DFT results

PBEsol gives W substituting for Al at the Σ3 (112)[1-10] symmetric tilt grain boundary in CsCl-type NiAl (one solute atom per 0.80 nm²) (remark: not checked against measurements) a segregation energy from a substitutional site in bulk NiAl (negative if bound) (most stable site) of -0.13 eV.